r2SCAN-D4//PBE0-D3(BJ) gives the gas-phase reaction SnMe3(NHtBu) → SnMe3 + NHtBu (remark: not checked against measurements) a bond dissociation enthalpy at 298 K of 271.8 kJ/mol.

r²SCAN gives Fd-3m Si_(1−x)N_x with x = 0.781% (3.9×10²⁰ substitutional N atoms per cm³) (periodic array of neutral dopants, at the undoped r2SCAN lattice, site symmetry 3m, no spin-orbit coupling) (remark: not checked against measurements; another form is close in energy, and other methods may prefer it) a shift on doping of the lowest level into which the valence band edge splits (majority spin) of -0.032 eV, a spectral weight of the lowest level into which the valence band edge splits (majority spin) of 63 %, a shift on doping of the second-lowest level into which the valence band edge splits (majority spin) of 0.042 eV and a spectral weight of the second-lowest level into which the valence band edge splits (majority spin) of 30 %.

r2SCAN+rVV10 predicts that a slab model of the monoclinic Hf0.5Zr0.5O2 (001) surface (P21/c, free-standing, 4 cation layers) (Hf and Zr in alternate planes, bare) (remark: not checked against measurements; the k-mesh can miss a band edge) has an ionisation energy (face with the higher vacuum level) of 7.35 eV, an ionisation energy (face with the lower vacuum level) of 7.31 eV, an electron affinity (face with the higher vacuum level) of 3.38 eV, an electron affinity (face with the lower vacuum level) of 3.33 eV and a calculated band gap (counting any surface states) of 3.98 eV.

PBEsol + transition-state theory with r2SCAN vibrations predicts that the Rh vacancy on Si-terminated B20 RhSi(111) (ideal cut, lowest-energy termination) (remark: the same calculation in r2SCAN missed its lab check on pure metals' adatoms; a lower path may exist; this ideal face wouldn't be stable in equilibrium) has a log10 of the defect's own diffusion coefficient in cm²/s at 300 °C of -20.8, a log10 of the surface mass-transport diffusivity δD in cm³/s at 100 °C (stoichiometric crystal) of -61.5, a log10 of the surface mass-transport diffusivity δD in cm³/s at 300 °C (stoichiometric crystal) of -42.3 and a log10 of the surface mass-transport diffusivity δD in cm³/s at 400 °C (stoichiometric crystal) of -37.0.

RPBE on r2SCAN geometries gives Sn_W in a-W2C (mean over sites) (remark: not checked against measurements; a learned potential made the glass) a substitution energy (against bulk Sn and bulk W) of 1.96 eV.

transition-state theory on rev-vdW-DF2//r2SCAN+rVV10 predicts that tricarbonyl(trimethylenemethane)ruthenium adsorbed on a full inhibitor layer of 3-hexyne (bound by hexyne → C6H9* + ½ H2; 3.2 per nm²) on bare Ru(0001) (1.57 nm² cell, gas at 10 Pa) (remark: not checked against measurements; with estimated vibrations) has a log10 of the equilibrium fractional coverage by the intact molecule, ignoring reactions (250 °C) of -11.2.

rev-vdW-DF2 gives dissociation of adsorbed SiClF3 into SiClF2* and F* on Si-terminated NbSi2(10-12) (remark: not checked against measurements) a reaction energy (each species adsorbed separately) of -0.42 eV.

PBEsol ΔSCF on r2SCAN+rVV10 geometries gives an F atom (bonded to Hf of the surface) of reacted hexafluorobutadiene (split into C4F5 (on Hf and O) and F (on Hf)) on clean m-HfO2(-111) (coverage 0.76 per nm²) (remark: its lab check passed, but had no case like this; other products may be lower) a core-level F 1s binding energy (from the vacuum level of the adsorbate-free surface, calibrated to one measured line) of 688.81 eV.

PBE0-D3(BJ) predicts that the gas-phase reaction SeMe(SMe) → SeMe + SMe has a Se-S distance to the leaving ligand in the reactant of 2.173 Å, a total Wiberg-Mayer bond order to the leaving ligand of 1.02, a relaxed force constant of the bond that breaks of 239 N/m, a Bader charge on the leaving ligand in the reactant of -0.12 e and an electronic dissociation energy to unrelaxed fragments of 259 kJ/mol.

rev-vdW-DF2//r2SCAN+rVV10 gives the etch step *NbF2 + *F → NbF3(g) (the Nb is an adatom, and takes F from the terrace) on Nb(110) with a terrace F coverage of 3.3 nm⁻² (1.23 nm² cell) (remark: not checked against measurements; the open-shell product is less sure) a reaction energy (to the separated products) of 4.18 eV and a desorption energy of the gaseous product of 3.63 eV.

PBEsol gives antisite disorder in Al2Ti [Cmmm] (long-range order parameter 0.74, where 1 is ordered and 0 random) a root-mean-square displacement of the atoms from their lattice sites of 0.08 Å and a largest principal strain against the perfect crystal at equal volume (in any cell, uncertain by up to 2 points) of 0.9 %.

r²SCAN gives an In atom (bonded to 6 O; 3.97 Å from the defect) at an O vacancy holding two H (charge 0; as two H on metals; the missing O was bonded to 4 In; nearest metals In at 2.0 Å, In at 2.2 Å, In at 2.3 Å, In at 2.6 Å and In at 3.7 Å) in amorphous In2O3 (remark: not checked against measurements; a learned potential made the glass; with the core hole its sign may differ) an initial-state In 1s binding-energy shift (relative to its element's mean in the defect-free film) of -0.24 eV and an initial-state In 1s binding-energy shift (relative to the same atom without the defect) of 0.04 eV.

r²SCAN predicts that a Zn atom (bonded to 4 O; 3.90 Å from the defect) at interstitial H (charge -1; as a hydroxyl; nearest metals Ga at 2.5 Å, Zn at 2.7 Å, In at 2.8 Å, In at 3.1 Å and In at 3.1 Å) in low-density a-InGaZnO4 (ρ = 4.75 g/cm³) (remark: such values missed their lab check; a learned potential made the glass; metals trap two of the electrons, and in HSE06 such forms are almost never as stable as charge +1; includes a lasting rearrangement of the glass) has a quadrupole coupling C_Q of ⁶⁷Zn of 41.0 MHz and a field-gradient asymmetry η of 0.24.

HSE06 predicts that a substitutional Ag atom (Ag(Ge)) in germanium-I (with the pure elements as reservoirs) (remark: an unsure finite-size correction; not checked against measurements) has a formation energy with Fermi level in mid gap of 2.25 eV, a most stable charge with Fermi level in mid gap of -1 e, a formation energy with Fermi level at valence band top (charge +1) of 2.24 eV, a formation energy with Fermi level at valence band top (charge 0) of 2.30 eV, a formation energy with Fermi level at valence band top (charge -1) of 2.63 eV and a formation energy with Fermi level at valence band top (charge -2) of 3.24 eV.

r2SCAN+rVV10 gives a Si dangling bond (backed by three C) near the interface of nitrided SiO2 on the polar faces of 4H-SiC (0.7 Å into the 4H-SiC from interface 1, the Si face, (0001), of 4H-SiC against nitrided SiO2, total charge 0, reaction: Si• + H2 → Si-H + H) (remark: one path at one site in one model; the same calculation in HSE06 missed its lab check) an energy of the initial state relative to the neutral dangling bond alone and H2 in the gas of 0.05 eV and a reaction energy from separated reactants to separated products of 0.75 eV.

PBE0-D3(BJ)//ωB97X-D3(BJ) gives the gas-phase ion-pair formation e⁻ + GeMe3(NC4H8) → GeMe2(NC4H8)⁺ + CH3⁻ + e⁻ (ligand: pyrrolidino) (remark: not checked against measurements) a thermochemical threshold energy at 0 K of 8.83 eV.

HISS predicts that oxygen vacancy with 2 incorporated fluorine atoms near the interface of amorphous HfO2 on amorphous In3GaZn2O8 (2.9 Å into the amorphous In3GaZn2O8 from interface 1) (remark: one site in one model; includes a wider rearrangement of the stack; a lower structure may be missing; not checked against measurements) has a binding energy (positive if bound) relative to 2 free F atoms (Fermi level at the VBM of amorphous In3GaZn2O8) of 3.65 eV and a binding energy (positive if bound) relative to 2 free F atoms (Fermi level at mid-gap of amorphous In3GaZn2O8) of 6.84 eV.

r²SCAN gives tetragonal ZrO2 in P42/nmc with Ta at 12.5% of the cation sites and cation vacancies at 3.12% of the cation sites for charge neutrality (stress-free, one quasi-random Zr27Ta4O64 cell) (remark: not checked against measurements; the tetragonal cell is distorted, and is tetragonal only on average) a mean optical permittivity of 5.09.

r2SCAN+rVV10 gives the etch step (*Si)SiCl3 → *SiCl + SiCl2(g) (SiCl2 leaving; once the site has reacted with 2 HCl) on Si0.5Ge0.5(100)-(2×1), with one Cl on each dimer atom (1.22 nm² cell) (remark: includes the strain of a crowded layer; one random arrangement of the alloy) a length of the new Si-Cl bond in the product of 2.08 Å.

HISS predicts that one H atom captured in an O vacancy in a-InGaZnO_x (In:Ga:Zn = 3:1:1) (mean over sites) (remark: a learned potential made the glass; not checked against measurements; in r2SCAN it would probably ionise first at some sites) has a lowest single-hop barrier (charge +1, from H on metal to a hydroxyl) of 1.39 eV and a lowest single-hop barrier (charge +1, H moves among the metals) of 1.47 eV.

r2SCAN+rVV10 predicts that iPrOH adsorbed on β-Si3N4(0001) with 6.0 NH2 and 6.0 NH per nm² (coverage 0.67 per nm², intact) has a net Bader charge on the adsorbate of -0.05 e and a vacuum level shift on adsorption of 0.37 eV.

r2SCAN+rVV10 predicts that one CH4 molecule in SiO2 glass (at one cell's lowest site, centred 3.24 Å from the nearest atom of the undisturbed glass, closest contact H to O 2.65 Å, at rest) (remark: a learned potential made the glass) has a harmonic wavenumber of the guest with the glass held still (highest mode) of 3140 cm-1, a harmonic wavenumber of the guest with the glass held still (2nd highest mode) of 3140 cm-1, a harmonic wavenumber of the guest with the glass held still (3rd highest mode) of 3130 cm-1, a harmonic wavenumber of the guest with the glass held still (4th highest mode) of 3010 cm-1, a harmonic wavenumber of the guest with the glass held still (5th highest mode) of 1540 cm-1 and a harmonic wavenumber of the guest with the glass held still (6th highest mode) of 1540 cm-1.

ωB97M-V/SMD//B3LYP-D4 predicts that the aqueous cleavage of the Ti-N bond of Ti(OH)3-NHTi(OH)3 (a cluster model of the oxidised surface of a nitride of Ti) by HF2⁻ with NH4⁺ (3 further explicit waters, etchant at 1 mol/L, its parts already together, a path on which the metal first binds the new group) (remark: this method missed its lab check; the metal has fewer neighbors than in many solids, so may react far more easily than its film; the metal may hold too few waters; ωB97M-V's barriers on metals are below measured ones; forms with a further bridge, which can be much lower, were left out) has a Gibbs energy barrier at 25 °C (largest rise from the reactants or any minimum reached first) of 28.4 kJ/mol and a log10 of the Eyring rate per bond in s⁻¹ (25 °C, 1 mol/L of preassociated etchant) of 7.8.

r²SCAN gives palladium monosilicide (PdSi) [Pnma, #62] (remark: not checked against measurements) a Schottky defect formation energy per formula unit (defects far apart) of 1.61 eV, an antisite pair formation energy (defects far apart) of 3.12 eV, a Pd Frenkel pair formation energy (defects far apart) of 2.90 eV and a Si Frenkel pair formation energy (defects far apart) of 3.95 eV.

transition-state theory on HSE06-D3(BJ)//r2SCAN+rVV10 predicts that the reaction SiH4 → SiH3* + H* (opening one of the surface's Si-Si bonds) on Cl-terminated Si(100)-(2×1), one Cl per surface dimer atom (1.18 nm² cell, gas at 10 Pa) (remark: r2SCAN+rVV10 missed its lab check on sticking probabilities; with estimated vibrations) has a log10 of the rate constant of the reaction from the adsorbed state in s⁻¹ (250 °C) of -11.2.

ωB97M-V/SMD//B3LYP-D4 with no outer waters predicts that Au(C2O4)(OH)²⁻ (aq) (linear, singlet, ligand bound by 1 carboxyl O; ligand, in any protonation state: oxalate) has an intrinsic atomic orbital charge on Au of 0.46 e, an intrinsic atomic orbital charge on the oxalate ligand of -1.76 e, an intrinsic atomic orbital charge on the hydroxide ligand of -0.70 e and an intrinsic atomic orbital charge on the most positive H of 0.379 e.

DD-RSH-CAM gives Ta on Al's site in YAG (Y3Al5O12) [Ia-3d] (on the 16a site with 6 O neighbours at a mean 1.92 Å) a distance from the Ta atom to its nearest neighbour, O (charge +2) of 1.96 Å, a displacement of the Ta atom from the lattice site (charge +2) of 0.00 Å, a distance from the Ta atom to its nearest neighbour, O (charge +1) of 1.98 Å, a displacement of the Ta atom from the lattice site (charge +1) of 0.00 Å, a distance from the Ta atom to its nearest neighbour, O (charge 0) of 2.09 Å and a displacement of the Ta atom from the lattice site (charge 0) of 0.01 Å.

r2SCAN on r2SCAN+rVV10 geometries gives La(Hf) substitutional point defect at the 180° domain wall with (010) wall plane in FE orthorhombic Pca2_1 Hf0.5Zr0.5O2 (with the tetragonal pattern reversed and the polar layers in register, which is locally Pbca, cations ordered in planes that alternate along c, charge -1, defect at (0, 0, 0) of the non-polar parent's cell, one defect per 53 Å² of wall, wall moving with oxygen crossing the cation plane) (remark: not checked against measurements) a barrier for the same area of wall without the defect of 0.774 eV.

(RPA+rSE)@PBEsol//r2SCAN+rVV10 predicts that the reaction O(surface) + 2 HBr(g) → 2 Br(surface) + H2O(g) on clean rutile TiO2(110) surface after O → 2 Br exchange at 0.9 O sites per nm² (1.15 nm² cell) (remark: not checked against measurements; a rebuilt layer, which a real surface needn't reach; rSE may overbind here; sensitive to the slab's thickness) has a mean reaction energy (from zero up to this coverage) of -1.46 eV.

r2SCAN-D4//ωB97X-D3(BJ) predicts that the gas-phase dissociative ionization e⁻ + SiMe3(OEt) → SiMe3⁺ + OEt + 2 e⁻ (remark: not checked against measurements; a structure keeps a stray imaginary mode) has a thermochemical threshold energy at 0 K of 10.98 eV.

r²SCAN predicts that Na at an interstitial site (Na(i)) in 4H-silicon carbide (4H polytype, charge +1) has a distance from Na to C (the 3 nearest C) of 2.09 Å, a stretching force constant between Na and C (the 3 nearest C) of 7.9 eV/Å², a distance from Na to Si (the 3 nearest Si) of 2.18 Å, a stretching force constant between Na and Si (the 3 nearest Si) of 10.2 eV/Å², a distance from Na to C (the 4th to 6th nearest C) of 2.37 Å and a stretching force constant between Na and C (the 4th to 6th nearest C) of 1.9 eV/Å².

PBEsol gives S at the Σ11 (113)[1-10] symmetric tilt grain boundary of fcc Ir (one solute atom per 0.86 nm²) (remark: only its sign in r2SCAN was checked against measurements) a Rice-Wang change in the work of separation per solute atom (negative if embrittling) (solute at its most stable site on either fracture surface) of -3.93 eV.